{"formula": "amorphous In-Zn oxide (In:Zn = 1:5)", "case": "O atom (bonded to 2 In and 2 Zn; 2.67 Å from the defect) at an O vacancy holding one H (charge -1; as H on metal; the missing O was bonded to 1 In and 3 Zn; nearest metals Zn at 1.7 Å, Zn at 1.9 Å, In at 2.1 Å, Zn at 2.6 Å and Zn at 2.9 Å)", "xc": "DFT-r2SCAN", "remark": "not checked against measurements; a learned potential made the glass; it may ionize in a larger cell; metals trap two of the electrons, and in HSE06 such forms are almost never as stable as charge +1; without the cell's charged background, about 0.2 eV higher per unit of positive charge; with the core hole its sign may differ", "initial-state O 1s binding energy relative to the average for oxygen in the defect-free film [eV]": -0.07, "initial-state ΔBE(O 1s) vs. the same atom without the defect [eV]": -0.20}
{"formula": "InGaZnO4 in a low-density amorphous state at 5.53 g/cm³", "case": "O atom (bonded to 1 Ga and 3 Zn; 3.55 Å from the defect) at interstitial H (charge +1; as a hydroxyl; nearest metals Zn at 2.4 Å, Ga at 2.7 Å, Zn at 2.8 Å, Ga at 2.8 Å and Zn at 2.9 Å)", "xc": "DFT-r2SCAN", "remark": "not checked against measurements; a learned potential made the glass; without the cell's charged background, about 0.2 eV higher per unit of positive charge; with the core hole its sign may differ", "initial-state O 1s binding energy relative to the average for oxygen in the defect-free film [eV]": 0.38, "initial-state ΔBE(O 1s) vs. the same atom without the defect [eV]": 0.43}
{"formula": "amorphous In-Ga-Zn-O (In:Ga:Zn = 1:1:2)", "case": "O atom (bonded to 2 In and 2 Zn; 2.52 Å from the defect) at interstitial H (charge -1; as H on metal; nearest metals Zn at 1.8 Å, Zn at 1.8 Å, Zn at 2.5 Å, Zn at 2.7 Å and In at 3.0 Å)", "xc": "DFT-r2SCAN", "remark": "not checked against measurements; a learned potential made the glass; usually not the lowest form at this charge; without the cell's charged background, about 0.2 eV higher per unit of positive charge; with the core hole its sign may differ", "initial-state O 1s binding energy relative to the average for oxygen in the defect-free film [eV]": -0.17, "initial-state ΔBE(O 1s) vs. the same atom without the defect [eV]": -0.17}
{"formula": "amorphous InGaO_x (In/Ga = 1/5)", "case": "O atom (bonded to 3 Ga; 3.24 Å from the defect) at interstitial H (charge +1; as a hydroxyl; nearest metals Ga at 2.4 Å, Ga at 2.6 Å, Ga at 2.7 Å, In at 2.8 Å and In at 2.9 Å)", "xc": "DFT-r2SCAN", "remark": "not checked against measurements; a learned potential made the glass; without the cell's charged background, about 0.2 eV higher per unit of positive charge; with the core hole its sign may differ", "initial-state O 1s binding energy relative to the average for oxygen in the defect-free film [eV]": -0.39, "initial-state ΔBE(O 1s) vs. the same atom without the defect [eV]": -0.23}
{"formula": "amorphous In-Ga-Zn-O (In:Ga:Zn = 1:2:1)", "case": "O atom (bonded to 2 Ga and 1 Zn; 3.32 Å from the defect) at interstitial H (charge +1; as a hydroxyl; nearest metals Ga at 2.5 Å, Zn at 2.5 Å, Zn at 2.6 Å, In at 2.8 Å and Ga at 3.0 Å)", "xc": "DFT-r2SCAN", "remark": "not checked against measurements; a learned potential made the glass; without the cell's charged background, about 0.2 eV higher per unit of positive charge; with the core hole its sign may differ", "initial-state O 1s binding energy relative to the average for oxygen in the defect-free film [eV]": 0.05, "initial-state ΔBE(O 1s) vs. the same atom without the defect [eV]": -0.09}
{"formula": "amorphous GaZnO_x (Ga/Zn = 2/1)", "case": "O atom (bonded to 3 Ga; 3.14 Å from the defect) at an O vacancy (charge 0; the missing O was bonded to 2 Ga and 1 Zn; nearest metals Ga at 1.4 Å, Ga at 1.7 Å, Zn at 2.1 Å, Ga at 3.5 Å and Ga at 3.8 Å)", "xc": "DFT-r2SCAN", "remark": "not checked against measurements; a learned potential made the glass; with the core hole its sign may differ", "initial-state O 1s binding energy relative to the average for oxygen in the defect-free film [eV]": 0.18, "initial-state ΔBE(O 1s) vs. the same atom without the defect [eV]": -0.18}
{"formula": "amorphous In-Ga-Zn-O (In:Ga:Zn = 2:3:1)", "case": "O atom (bonded to 1 In, 2 Ga and 1 Zn; to 1 In and 2 Ga without the defect; 2.64 Å from the defect) at interstitial H (charge -1; as H on metal; nearest metals Ga at 1.7 Å, Zn at 1.7 Å, Ga at 2.5 Å, In at 3.5 Å and In at 3.6 Å)", "xc": "DFT-r2SCAN", "remark": "not checked against measurements; a learned potential made the glass; usually not the lowest form at this charge; includes a lasting rearrangement of the glass; without the cell's charged background, about 0.2 eV higher per unit of positive charge; with the core hole its sign may differ", "initial-state O 1s binding energy relative to the average for oxygen in the defect-free film [eV]": 0.01, "initial-state ΔBE(O 1s) vs. the same atom without the defect [eV]": 0.57}
{"formula": "amorphous InGaO_x (In/Ga = 2/1)", "case": "O atom (bonded to 2 In and 1 Ga; to 2 In and 2 Ga without the defect; 2.49 Å from the defect) at interstitial H (charge -1; as H on metal; nearest metals Ga at 1.6 Å, In at 2.3 Å, In at 2.9 Å, In at 3.5 Å and In at 3.6 Å)", "xc": "DFT-r2SCAN", "remark": "not checked against measurements; a learned potential made the glass; usually not the lowest form at this charge; includes a lasting rearrangement of the glass; without the cell's charged background, about 0.2 eV higher per unit of positive charge; with the core hole its sign may differ", "initial-state O 1s binding energy relative to the average for oxygen in the defect-free film [eV]": -0.11, "initial-state ΔBE(O 1s) vs. the same atom without the defect [eV]": -0.39}
{"formula": "amorphous InZnO_x (In/Zn = 2/1)", "case": "O atom (bonded to 3 In; 2.35 Å from the defect) at an O vacancy (charge +2; the missing O was bonded to 4 In; nearest metals In at 2.1 Å, In at 2.3 Å, In at 2.5 Å, In at 2.6 Å and In at 3.3 Å)", "xc": "DFT-r2SCAN", "remark": "not checked against measurements; a learned potential made the glass; without the cell's charged background, about 0.2 eV higher per unit of positive charge; with the core hole its sign may differ", "initial-state O 1s binding energy relative to the average for oxygen in the defect-free film [eV]": -0.19, "initial-state ΔBE(O 1s) vs. the same atom without the defect [eV]": 0.43}
{"formula": "amorphous In-Ga-Zn-O (In:Ga:Zn = 5:1:6)", "case": "O atom (bonded to 2 In and 2 Zn; 3.53 Å from the defect) at interstitial H (charge +1; as a hydroxyl; nearest metals Zn at 2.4 Å, Ga at 2.6 Å, Zn at 2.6 Å, Zn at 2.7 Å and In at 2.8 Å)", "xc": "DFT-r2SCAN", "remark": "not checked against measurements; a learned potential made the glass; without the cell's charged background, about 0.2 eV higher per unit of positive charge; with the core hole its sign may differ", "initial-state O 1s binding energy relative to the average for oxygen in the defect-free film [eV]": 0.15, "initial-state ΔBE(O 1s) vs. the same atom without the defect [eV]": 0.30}
{"formula": "amorphous GaZnO_x (Ga/Zn = 5/1)", "case": "O atom (bonded to 2 Ga and 1 Zn; 3.07 Å from the defect) at interstitial H (charge +1; as a hydroxyl; nearest metals Ga at 2.4 Å, Ga at 2.5 Å, Ga at 2.5 Å, Zn at 3.0 Å and Ga at 3.1 Å)", "xc": "DFT-r2SCAN", "remark": "not checked against measurements; a learned potential made the glass; without the cell's charged background, about 0.2 eV higher per unit of positive charge; with the core hole its sign may differ", "initial-state O 1s binding energy relative to the average for oxygen in the defect-free film [eV]": 0.09, "initial-state ΔBE(O 1s) vs. the same atom without the defect [eV]": 0.14}
{"formula": "amorphous In-Ga-Zn-O (In:Ga:Zn = 1:4:1)", "case": "O atom (bonded to 1 In, 1 Ga and 1 Zn; 3.33 Å from the defect) at an O vacancy holding one H (charge +1; as H on metal; the missing O was bonded to 1 In and 2 Ga; nearest metals Ga at 2.1 Å, In at 2.5 Å, Ga at 2.6 Å, Ga at 3.2 Å and Ga at 3.4 Å)", "xc": "DFT-r2SCAN", "remark": "not checked against measurements; a learned potential made the glass; without the cell's charged background, about 0.2 eV higher per unit of positive charge; with the core hole its sign may differ", "initial-state O 1s binding energy relative to the average for oxygen in the defect-free film [eV]": -0.36, "initial-state ΔBE(O 1s) vs. the same atom without the defect [eV]": 0.07}
{"formula": "amorphous In-Ga-Zn-O (In:Ga:Zn = 2:1:3)", "case": "O atom (bonded to 2 In and 1 Zn; 3.24 Å from the defect) at an O vacancy holding one H (charge -1; as H on metal; the missing O was bonded to 3 In; nearest metals In at 2.1 Å, In at 2.6 Å, In at 2.6 Å, Ga at 2.6 Å and Ga at 3.1 Å)", "xc": "DFT-r2SCAN", "remark": "not checked against measurements; a learned potential made the glass; the structure isn't a minimum in HSE06; it may ionize in a larger cell; metals trap two of the electrons, and in HSE06 such forms are almost never as stable as charge +1; without the cell's charged background, about 0.2 eV higher per unit of positive charge; with the core hole its sign may differ", "initial-state O 1s binding energy relative to the average for oxygen in the defect-free film [eV]": -0.21, "initial-state ΔBE(O 1s) vs. the same atom without the defect [eV]": 0.02}
{"formula": "amorphous InZnO_x (In/Zn = 1/1)", "case": "O atom (bonded to 2 In and 2 Zn; 3.27 Å from the defect) (the higher in shift of 2 such) at an O vacancy with one H 4.2 Å away (charge +1; as H on metal; the missing O was bonded to 3 In and 1 Zn; the metals nearest to the vacant site are In at 2.0 Å, In at 2.3 Å, In at 2.5 Å, Zn at 2.6 Å and Zn at 2.6 Å)", "xc": "DFT-r2SCAN", "remark": "not checked against measurements; a learned potential made the glass; without the cell's charged background, about 0.2 eV higher per unit of positive charge; with the core hole its sign may differ", "initial-state O 1s binding energy relative to the average for oxygen in the defect-free film [eV]": 0.24, "initial-state ΔBE(O 1s) vs. the same atom without the defect [eV]": -0.29}
{"formula": "amorphous In-Ga-Zn oxide (In:Ga:Zn = 1:1:4)", "case": "O atom (bonded to 4 Zn; 2.94 Å from the defect) at an O vacancy (charge 0; the missing O was bonded to 2 Ga and 2 Zn; nearest metals Ga at 1.5 Å, Ga at 1.6 Å, Zn at 2.5 Å, Zn at 2.8 Å and Zn at 3.3 Å)", "xc": "DFT-r2SCAN", "remark": "not checked against measurements; a learned potential made the glass; includes a lasting rearrangement of the glass; with the core hole its sign may differ", "initial-state O 1s binding energy relative to the average for oxygen in the defect-free film [eV]": -0.02, "initial-state ΔBE(O 1s) vs. the same atom without the defect [eV]": -0.02}
{"formula": "amorphous InZnO_x (In/Zn = 5/1)", "case": "O atom (bonded to 4 In; 1.77 Å from the defect) at interstitial H (charge -1; as a hydroxyl; nearest metals Zn at 2.5 Å, In at 2.6 Å, In at 2.6 Å, In at 2.7 Å and In at 3.1 Å)", "xc": "DFT-r2SCAN", "remark": "not checked against measurements; a learned potential made the glass; it may ionize in a larger cell; metals trap two of the electrons, and in HSE06 such forms are almost never as stable as charge +1; includes a lasting rearrangement of the glass; without the cell's charged background, about 0.2 eV higher per unit of positive charge; with the core hole its sign may differ", "initial-state O 1s binding energy relative to the average for oxygen in the defect-free film [eV]": 0.24, "initial-state ΔBE(O 1s) vs. the same atom without the defect [eV]": 0.06}
{"formula": "amorphous In-Ga oxide (In:Ga = 3:1)", "case": "O atom (bonded to 4 In; 3.83 Å from the defect) at interstitial H (charge +1; as a hydroxyl; nearest metals In at 2.5 Å, In at 2.7 Å, In at 2.9 Å, In at 3.0 Å and In at 3.1 Å)", "xc": "DFT-r2SCAN", "remark": "not checked against measurements; a learned potential made the glass; without the cell's charged background, about 0.2 eV higher per unit of positive charge; with the core hole its sign may differ", "initial-state O 1s binding energy relative to the average for oxygen in the defect-free film [eV]": 0.21, "initial-state ΔBE(O 1s) vs. the same atom without the defect [eV]": 0.12}
{"formula": "amorphous In-Ga-Zn-O (In:Ga:Zn = 3:2:1)", "case": "O atom (bonded to 1 In and 3 Zn; 3.93 Å from the defect) at interstitial H (charge -1; as H on metal; nearest metals Zn at 1.8 Å, In at 1.9 Å, Ga at 2.6 Å, Ga at 3.0 Å and In at 3.0 Å)", "xc": "DFT-r2SCAN", "remark": "not checked against measurements; a learned potential made the glass; usually not the lowest form at this charge; without the cell's charged background, about 0.2 eV higher per unit of positive charge; with the core hole its sign may differ", "initial-state O 1s binding energy relative to the average for oxygen in the defect-free film [eV]": 0.15, "initial-state ΔBE(O 1s) vs. the same atom without the defect [eV]": -0.01}
{"formula": "amorphous GaZnO_x (Ga/Zn = 1/1)", "case": "O atom (bonded to 2 Ga and 1 Zn; 3.93 Å from the defect) at interstitial H (charge +1; as a hydroxyl; nearest metals Ga at 2.4 Å, Zn at 2.5 Å, Ga at 2.6 Å, Zn at 3.1 Å and Zn at 3.1 Å)", "xc": "DFT-r2SCAN", "remark": "not checked against measurements; a learned potential made the glass; includes a lasting rearrangement of the glass; without the cell's charged background, about 0.2 eV higher per unit of positive charge; with the core hole its sign may differ", "initial-state O 1s binding energy relative to the average for oxygen in the defect-free film [eV]": -0.27, "initial-state ΔBE(O 1s) vs. the same atom without the defect [eV]": -0.02}
{"formula": "amorphous form of Ga2O3", "case": "O atom (bonded to 3 Ga; 3.46 Å from the defect) at an O vacancy with one H 2.6 Å away (charge -1; as H on metal; the missing O was bonded to 4 Ga; the metals nearest to the vacant site are Ga at 1.5 Å, Ga at 1.8 Å, Ga at 2.3 Å, Ga at 2.3 Å and Ga at 3.3 Å)", "xc": "DFT-r2SCAN", "remark": "not checked against measurements; a learned potential made the glass; metals trap two of the electrons; without the cell's charged background, about 0.2 eV higher per unit of positive charge; with the core hole its sign may differ", "initial-state O 1s binding energy relative to the average for oxygen in the defect-free film [eV]": -0.02, "initial-state ΔBE(O 1s) vs. the same atom without the defect [eV]": -0.27}
{"formula": "amorphous In-Ga oxide (In:Ga = 1:2)", "case": "O atom (bonded to 2 In and 2 Ga; to 1 In and 2 Ga without the defect; 2.49 Å from the defect) at an O vacancy (charge 0; the missing O was bonded to 3 Ga; nearest metals Ga at 1.4 Å, Ga at 1.6 Å, Ga at 2.3 Å, In at 3.2 Å and In at 3.7 Å)", "xc": "DFT-r2SCAN", "remark": "not checked against measurements; a learned potential made the glass; includes a lasting rearrangement of the glass; with the core hole its sign may differ", "initial-state O 1s binding energy relative to the average for oxygen in the defect-free film [eV]": 0.30, "initial-state ΔBE(O 1s) vs. the same atom without the defect [eV]": 0.13}
{"formula": "amorphous In-Ga-Zn-O (In:Ga:Zn = 1:3:2)", "case": "O atom (bonded to 2 Ga and 1 Zn; 3.82 Å from the defect) at an O vacancy (charge 0; the missing O was bonded to 1 In, 2 Ga and 1 Zn; nearest metals In at 1.6 Å, Ga at 2.0 Å, Zn at 2.1 Å, Ga at 2.2 Å and Zn at 3.6 Å)", "xc": "DFT-r2SCAN", "remark": "not checked against measurements; a learned potential made the glass; with the core hole its sign may differ", "initial-state O 1s binding energy relative to the average for oxygen in the defect-free film [eV]": -0.25, "initial-state ΔBE(O 1s) vs. the same atom without the defect [eV]": 0.05}
{"formula": "amorphous In2O3", "case": "O atom (bonded to 4 In; 3.26 Å from the defect) at an O vacancy (charge +2; the missing O was bonded to 3 In; nearest metals In at 2.3 Å, In at 2.3 Å, In at 2.6 Å, In at 3.0 Å and In at 3.5 Å)", "xc": "DFT-r2SCAN", "remark": "not checked against measurements; a learned potential made the glass; includes a lasting rearrangement of the glass; without the cell's charged background, about 0.2 eV higher per unit of positive charge; with the core hole its sign may differ", "initial-state O 1s binding energy relative to the average for oxygen in the defect-free film [eV]": 0.04, "initial-state ΔBE(O 1s) vs. the same atom without the defect [eV]": 0.20}
{"formula": "amorphous GaZnO_x (Ga/Zn = 1/2)", "case": "O atom (bonded to 4 Zn; 3.13 Å from the defect) at an O vacancy (charge +2; the missing O was bonded to 1 Ga and 2 Zn; nearest metals Zn at 2.0 Å, Ga at 2.0 Å, Zn at 2.2 Å, Ga at 3.2 Å and Zn at 3.2 Å)", "xc": "DFT-r2SCAN", "remark": "not checked against measurements; a learned potential made the glass; includes a lasting rearrangement of the glass; without the cell's charged background, about 0.2 eV higher per unit of positive charge; with the core hole its sign may differ", "initial-state O 1s binding energy relative to the average for oxygen in the defect-free film [eV]": 0.32, "initial-state ΔBE(O 1s) vs. the same atom without the defect [eV]": -0.03}
{"formula": "amorphous InZnO_x (In/Zn = 1/2)", "case": "O atom (bonded to 2 In and 2 Zn; 3.24 Å from the defect) at an O vacancy holding two H (charge 0; as two H on metals; the missing O was bonded to 2 In and 2 Zn; nearest metals Zn at 1.9 Å, In at 2.4 Å, Zn at 2.6 Å, In at 2.8 Å and Zn at 3.0 Å)", "xc": "DFT-r2SCAN", "remark": "not checked against measurements; a learned potential made the glass; with the core hole its sign may differ", "initial-state O 1s binding energy relative to the average for oxygen in the defect-free film [eV]": -0.20, "initial-state ΔBE(O 1s) vs. the same atom without the defect [eV]": 0.10}
{"formula": "amorphous In-Ga-Zn oxide (In:Ga:Zn = 4:2:3)", "case": "O atom (bonded to 2 In and 2 Zn; 2.62 Å from the defect) at an O vacancy with one H 3.5 Å away (charge -1; as H on metal; the missing O was bonded to 3 In and 1 Zn; the metals nearest to the vacant site are In at 1.9 Å, In at 2.2 Å, In at 2.2 Å, In at 2.4 Å and Zn at 2.9 Å)", "xc": "DFT-r2SCAN", "remark": "not checked against measurements; a learned potential made the glass; it may ionize in a larger cell; metals trap two of the electrons, and in HSE06 such forms are almost never as stable as charge +1; without the cell's charged background, about 0.2 eV higher per unit of positive charge; with the core hole its sign may differ", "initial-state O 1s binding energy relative to the average for oxygen in the defect-free film [eV]": 0.07, "initial-state ΔBE(O 1s) vs. the same atom without the defect [eV]": -0.19}
{"formula": "amorphous In-Ga-Zn-O (In:Ga:Zn = 3:1:1)", "case": "O atom (bonded to 2 In and 1 Ga; to 2 In and 2 Ga without the defect; 3.26 Å from the defect) at an O vacancy (charge 0; the missing O was bonded to 2 In and 2 Zn; nearest metals In at 1.6 Å, In at 1.8 Å, Zn at 2.3 Å, Zn at 2.5 Å and Zn at 3.2 Å)", "xc": "DFT-r2SCAN", "remark": "not checked against measurements; a learned potential made the glass; includes a lasting rearrangement of the glass; with the core hole its sign may differ", "initial-state O 1s binding energy relative to the average for oxygen in the defect-free film [eV]": -0.19, "initial-state ΔBE(O 1s) vs. the same atom without the defect [eV]": 0.17}
{"formula": "amorphous In-Ga-Zn-O (In:Ga:Zn = 5:1:3)", "case": "O atom (bonded to 1 In, 1 Ga and 1 Zn; 3.93 Å from the defect) at interstitial H (charge -1; as H on metal; nearest metals Zn at 1.7 Å, In at 1.9 Å, Zn at 2.6 Å, In at 3.2 Å and In at 3.3 Å)", "xc": "DFT-r2SCAN", "remark": "not checked against measurements; a learned potential made the glass; usually not the lowest form at this charge; includes a lasting rearrangement of the glass; without the cell's charged background, about 0.2 eV higher per unit of positive charge; with the core hole its sign may differ", "initial-state O 1s binding energy relative to the average for oxygen in the defect-free film [eV]": 0.17, "initial-state ΔBE(O 1s) vs. the same atom without the defect [eV]": -0.03}
{"formula": "amorphous InZnO_x (In/Zn = 1/3)", "case": "O atom (bonded to 1 In and 3 Zn; 3.52 Å from the defect) at interstitial H (charge -1; as a hydroxyl; nearest metals Zn at 2.5 Å, Zn at 2.6 Å, Zn at 2.7 Å, Zn at 2.7 Å and Zn at 2.8 Å)", "xc": "DFT-r2SCAN", "remark": "not checked against measurements; a learned potential made the glass; it may ionize in a larger cell; metals trap two of the electrons, and in HSE06 such forms are almost never as stable as charge +1; includes a lasting rearrangement of the glass; without the cell's charged background, about 0.2 eV higher per unit of positive charge; with the core hole its sign may differ", "initial-state O 1s binding energy relative to the average for oxygen in the defect-free film [eV]": 0.04, "initial-state ΔBE(O 1s) vs. the same atom without the defect [eV]": -0.12}
{"formula": "amorphous In-Ga-Zn-O (In:Ga:Zn = 4:1:1)", "case": "O atom (bonded to 3 In and 1 Zn; 3.56 Å from the defect) at an O vacancy with one H 3.6 Å away (charge -1; as H on metal; the missing O was bonded to 2 In, 1 Ga and 1 Zn; the metals nearest to the vacant site are Zn at 1.8 Å, In at 1.8 Å, Zn at 2.5 Å, In at 2.7 Å and In at 3.5 Å)", "xc": "DFT-r2SCAN", "remark": "not checked against measurements; a learned potential made the glass; it may ionize in a larger cell; metals trap two of the electrons, and in HSE06 such forms are almost never as stable as charge +1; without the cell's charged background, about 0.2 eV higher per unit of positive charge; with the core hole its sign may differ", "initial-state O 1s binding energy relative to the average for oxygen in the defect-free film [eV]": 0.38, "initial-state ΔBE(O 1s) vs. the same atom without the defect [eV]": 0.20}